Computed values

| Formula | Case | Functional | Remark | Result |
|---|---|---|---|---|
| near-interface Ga dangling bond (3 × N back bonds) with CH3 added, Si3N4 on polar GaN faces | 0.6 Å into the GaN from interface 1, the Ga face, (0001), of GaN against Si3N4 | TASK | one site in one model; shallow levels aren't counted; a lower structure may be missing; the carrier is trapped on other atoms nearby; its depth differs with its charge | stable charge state at the VBM of GaN 1 e; thermodynamically stable charge state at E_F = E_CBM in GaN 0.00 e |
| a-Ga-Zn-O (cation ratio Ga:Zn = 1:1) | O atom (neighbours Ga at 1.89 Å (which has 5 O), Ga at 1.97 Å (4 O), Zn at 2.05 Å (4 O), Zn at 2.11 Å (4 O)), defect-free, quenched sample 7, 1 eV broadening, energy scale calibrated to ZnO's measured peak | r²SCAN with a full core hole | not checked against measurements; a learned potential made the glass | cross section at the 1st of 3 maxima in the O K-edge NEXAFS spectrum 1.00 Mb; oxygen K-edge photoabsorption cross section at peak 2 of 3 0.95 Mb; σ_abs at the 3rd of 3 O K-edge peaks 1.06 Mb |
| SiH3SiH2 adsorbed on Ru/Si-terminated CsCl-type RuSi(110) precovered with 2.1 tmm per nm² | 0.97 nm² cell, tmm: trimethylenemethane | rev-vdW-DF2 | this method missed its lab check on clean surfaces; a bond is so stretched that an adsorbate may be little more than its pieces | formation energy ΔE_f with respect to gaseous SiH4 and H2 -2.42 eV |
| gaseous ZrC17H34O6 in the saturated vapor over solid Zr2(C8H13O3)2(OiPr)6 (C8H13O3 has SMILES CC([O-])=CC(=O)OC(C)(C)C) | molecular crystal, space group P-1, 2 formula units per primitive cell | r²SCAN+rVV10//rev-vdW-DF2 | the same calculation in rev-vdW-DF2 missed its lab check on differences between like compounds; melting and decomposition are ignored; a very soft mode may overstate the entropy and pressure | amount fraction at the temperature at which the equilibrium vapour pressure is 1 Torr 0.57 |
| thermal ABC-type ALD of Ti5Si3 (A = Ti(C6H6)2, B = Si2Cl6, C = H2) on Si/Ti-terminated Ti5Si3(0001) | doses: 10 Pa for 2 s then 100 Pa for 10 s then 100 Pa for 10 s, with 5 s purges | a mean-field microkinetic model on RPBE//rev-vdW-DF2 (worse than guessing on published processes) | this model missed its lab check; growth from the precursor alone may be false; the model has no sink for the precursor's carbon, so any that stays limits growth; some by-products' volatility is assumed; saturation is unsure, as dense layers rebuild the surface; no growth of Ti5Si3, with solid C favoured; that may be false, as this functional puts deposition too far uphill; not yet steady | net growth per cycle (GPC) of Si at 400 °C -0.046 atoms/nm²; net growth per cycle (GPC) of Ti at 400 °C -0.079 atoms/nm² |
| Si | manganese in an interstitial position paired with substitutional gold, charge -1, spin 5/2, about C3v symmetry, nucleus: Mn with 9 Si at 2.50 to 2.76 Å and 1 Au at 2.52 Å, part of the defect and with the most spin | DD-PBE0 on HSE06 geometries | transition-metal guests' couplings missed their lab check; sensitive to the k-mesh; rough, as it's sensitive to the k-mesh; the orbital term is left out, and may be large | ⁵⁵Mn isotropic hyperfine coupling constant -20.8 MHz; axial hyperfine constant b(⁵⁵Mn) (A∥ = A_iso + 2b) -3.28 MHz |
| (2×2)-O_hcp/Ru(0001) at θ_O = 0.25 | C atom (bonded to 3 H and C; C-C 1.53 Å; one of 3 alike) of intact adsorbed Hf(NEtMe)4, coverage 0.57 per nm² | PBEsol ΔSCF on r²SCAN+rVV10 geometries | not checked against measurements; the hole is probably overscreened in this small cell; a charge-transfer final state, so the main line may lie higher | core-level C 1s binding-energy shift (relative to C bonded to 3 H and C in gaseous Hf(NEtMe)4, after adding the adsorbate-free surface's work function) 0.83 eV |
| Si-H bond cleavage in Si(SiH3)3-H (Si cluster model) by aqueous HF | 4 further explicit waters, etchant at 1 mol/L, associative path | ωB97M-V/SMD//B3LYP-D4 | this method missed its lab check | free energy of activation ΔG_act (25 °C, max. rise from reactants or any prior minimum) 92.5 kJ/mol; log10(k_Eyring/s⁻¹) per bond at 25 °C with 1 mol/L etchant -3.4; decimal logarithm of the second-order Eyring rate coefficient per bond in dm³ mol⁻¹ s⁻¹ at 25 °C and infinite dilution -3.4 |
| GaAs (gallium arsenide) | gallium-on-arsenic antisite, in its lowest form at each charge | HSE06 | the spin is unsure; it may have changed its form | (0/-1) transition level above the valence band maximum under -2% biaxial (001) in-plane strain, for the lowest-energy orientation 0.426 eV |
| SiH3Cl* dissociation to SiH2Cl* + H* over Si-precovered, Si-terminated TaSi2(10-12) (11.8 adatoms/nm²) | 1.53 nm² cell | RPBE//rev-vdW-DF2 | it binds differently on the clean surface | change in transition-state energy from the clean surface, with both energies relative to the gas 0.95 eV |
| non-crystalline In–Ga–Zn oxide with [In]:[Ga]:[Zn] = 2:3:1 | metal with a share of the trapped electrons at an O vacancy holding one H (charge -1; with two electrons trapped on metals) | LAK on r²SCAN geometries | such values missed their lab check; a learned potential made the glass; some sites may ionize in a larger cell; some sites aren't minima in HSE06; some sites include a lasting rearrangement of the glass; most sites are probably less stable than at charge +1 | mean absolute ⁷¹Ga NQCC (C_Q) across 24 sites where that atom is Ga 21.9 MHz; min abs(C_Q) of ⁷¹Ga for 24 sites with Ga as that atom 8.6 MHz; maximum magnitude of C_Q(⁷¹Ga) over 24 such Ga sites 36.0 MHz; 1σ spread of the ⁷¹Ga NQCC (C_Q, absolute value) across 24 Ga-occupied sites 7.7 MHz |
| freestanding anatase (I41/amd) TiO2 (101) slab with 6 cation layers | 2×1 cell, bare, doped with 1 Ta for Ti and 1 N for O per 39 Å² cell, dopants in the outermost cation layer | one-shot HSE06 on r²SCAN+rVV10 orbitals and geometries | the same calculation in r2SCAN+rVV10 missed its lab check | segregation energy relative to the film midplane, with E_seg < 0 meaning segregation is favourable -0.322 eV per Ta |